Compound & Space group & Case & Functional & Remark & Result \\
\hline
HCOOH* → COOH* + H* step on the (111) facet of Rh precovered with 1.3 hfac per nm² & - & 1.57 nm² cell, hfac: hexafluoroacetylacetonate & r²SCAN+rVV10//rev-vdW-DF2 & not checked against measurements; the slab's lower magnetic state isn't used & reaction energy relative to isolated adsorbed species, without coadsorbate interactions -0.74 eV \\
an extra Br atom in amorphous WSi2 & - & mean over cells, without zero-point energy & PBEsol on rescaled r²SCAN geometries & not checked against measurements; the glass itself settled at a site, which makes this unsure; a site's energy may be too low, if the glass itself settled; a most stable site has a host atom moved to another place, and a lower one may have been missed; a learned potential made the glass & lowest site solution energy per atom referenced to gaseous Br$_2$ 1.12 eV \\
CaF2 & Fm-3m & O on F's site next to O on F's site, charge 0, D2h symmetry, local vibrational mode: the highest of 3, mainly a stretch of O-O & r2SCAN meta-GGA & - & harmonic wavenumber 803 cm-1; harmonic vibrational wavenumber after ¹⁶O → ¹⁸O substitution of both defect O atoms 757 cm-1 \\
fluorinated (111) facet of bixbyite In$_2$O$_3$ carrying 10.1 F per square nanometre & - & etch step HCl(g) → Cl (on 1 In) + H (on 1 O) (HCl splitting its H-Cl bond, starting over In and O), 1.78 nm² surface cell & ωB97M-V//r²SCAN+rVV10 & not checked against measurements; the surface has many forms, and lower ones may exist & reactant adsorption energy before reaction (negative means binding) -0.37 eV; reaction energy from the separated reactants to the product -0.87 eV \\
zinc-blende boron phosphide & - & bismuth atom occupying a phosphorus lattice site & HSE06 hybrid DFT & - & minimum Bi–B interatomic distance in charge state 0 2.18 Å; displacement of Bi from the lattice site in charge state 0 0.02 Å \\
amorphous multicomponent oxide with In, Ga and Zn cations in a mole ratio of 1:3:6 & - & 14 non-hydroxyl O atoms (those within 4 Å of the defect) at two interstitial H from a split H2 (charge 0; as one H on metal and a hydroxyl; the metals nearest to either H are Zn at 1.7 Å, Zn at 1.8 Å, Ga at 2.3 Å, Zn at 2.5 Å and In at 2.7 Å) & r2SCAN meta-GGA & not checked against measurements; a learned potential made the glass & average initial-state O 1s core-level binding energy shift relative to the same atoms in the defect-free structure 0.08 eV \\
rutile tin dioxide & #136 & carbon atom occupying an oxygen lattice site, total magnetization (μB): 0 for q = +6, 1 for q = +5 & r2SCAN meta-GGA & it has rearranged away from the named sites; the same atoms are lower as another defect; one charge is never the lowest (negative U); an unsure charge correction; such barriers missed their lab check, and real ones can be far lower & classical barrier for hole capture at charge state +5 (configuration-coordinate diagram) 0.04 eV \\
amino-functionalized m-HfO$_2$(001) with bridging NH$_2$ at 3.8 per nm² and bridging OH at 3.8 per nm² & - & one impact of a neutral 25 eV Ar atom, along the surface normal, aiming point 0.1 Å from the uppermost Hf atom, trajectory missing H 1.2 Å above the top by 1.90 Å and N 0.4 Å above the top by 1.82 Å, 0 K slab, depth d > 0 below the host's highest atom, d < 0 above it & r²SCAN molecular dynamics & one trajectory, not a mean & projectile kinetic energy E$_k$ at time 37.6 fs 7.96 eV; projectile kinetic energy E$_k$ at time 46.6 fs 12.00 eV; projectile kinetic energy E$_k$ at time 55.6 fs 12.39 eV; projectile kinetic energy E$_k$ at time 64.6 fs 12.46 eV; projectile kinetic energy E$_k$ at time 73.6 fs 12.48 eV; projectile kinetic energy E$_k$ at time 82 fs 12.47 eV \\
bare Mo(110) & - & surface Mo atom (bonded to 10 Mo, and to 2 C of the adsorbate; 0.2 Å above the adsorbate-free surface's top heavy atom; one of 2 alike) beside intact adsorbed Cr(CO)6, coverage 0.89 per nm² & PBEsol ΔSCF on r²SCAN+rVV10 geometries & its lab check passed, but had no case like this & E$_B$(Mo 3d5/2) (E$_F$ = 0, calibrated to one experimental line) 227.88 eV; Mo 3d5/2 CLS relative to the substrate component -0.02 eV \\
V_O + F near the interface of a-ZrO$_2$ on a-Al$_2$O$_3$ & - & within non-crystalline Al$_2$O$_3$, 1.9 Å from interface no. 1 & HSE06 hybrid DFT & one site in one model; includes a wider rearrangement of the stack; not checked against measurements & E$_B$, positive when bound, relative to interstitial F 5.5 Å deep in amorphous Al$_2$O$_3$, E$_F$ = E$_{CBM}$ of amorphous ZrO$_2$ -0.30 eV \\
α-cristobalite SiO2(101) with 4.9 single silanols per nm² & - & band of the antisymmetric C-H stretch of CH3 bonded to Hf (2 modes per cell) at the reacting site after the step O-H* + Hf(MeCp)2Me(OMe) → O-Hf(MeCp)2Me* + MeOH, 1.6 nm² cell & rev-vdW-DF2 & not checked against measurements; the product may have lower forms & absolute IR intensity A per cell (E-field perpendicular to the surface) 9.5 km/mol \\
monoclinic HfO$_2$(010) film contacted on both sides by W(110) & - & added N atom (bonded to 3 W at 2.10 to 2.19 Å and 2 Hf at 2.13 to 2.39 Å; 1.5 Å outside the electrode's outer plane) at N on O's site (1.5 Å outside the electrode's outer plane) in a stack & LAK ΔSCF on r²SCAN geometries & atoms' shifts narrowly missed their lab check; one small model of the interface; atoms move off their sites; the oxide's binding energies are probably too high & N 1s core-electron binding energy (CEBE) from the Fermi level, with one-line calibration to experiment 396.99 eV \\
indium gallium oxide (amorphous, 1 In per 1 Ga) & - & In atom (neighbours O at 2.10, 2.12, 2.13, 2.19, 2.22 and 2.45 Å; nearest metal Ga at 3.02 Å), undefected host, quenched structure no. 5 & r2SCAN meta-GGA & not checked against measurements; a learned potential made the glass & initial-state ΔBE(In 1s) vs. the In mean in the defect-free film 0.02 eV \\
a single Re adatom on bare α-Al2O3(0001) & - & - & rev-vdW-DF2 & the same calculation in r2SCAN+rVV10 missed its lab check on barriers & lowest-barrier direction's hop activation energy 0.215 eV \\
indium zinc oxide (amorphous, 1 In per 3 Zn) & - & O atom (bonded to 1 In and 3 Zn; to 1 In and 4 Zn without the defect; 3.05 Å from the defect) at an O vacancy holding one H (charge +1; as H on metal; the missing O was bonded to 1 In and 3 Zn; nearest metals In at 1.8 Å, Zn at 2.1 Å, Zn at 2.2 Å, Zn at 2.2 Å and In at 3.3 Å) & r2SCAN meta-GGA & not checked against measurements; a learned potential made the glass; without the cell's charged background, about 0.2 eV higher per unit of positive charge; with the core hole its sign may differ & initial-state ΔBE(O 1s) vs. the O mean in the defect-free film 0.02 eV; initial-state ΔBE(O 1s) vs. the same atom without the defect -0.13 eV \\
polar orthorhombic (Pca21) Hf0.5Zr0.5O2 with Ba on 3.12% of the cation sites and compensating vacancies on 1.56% of the O sites & - & clamped to the polar phase's (111) plane at +2% biaxial strain, in its own lowest orientation, one quasi-random Zr16Hf15BaO63 cell & DFT-LDA & not checked against measurements & calculated band gap E$_g$ (counting any defect levels) 3.8 eV \\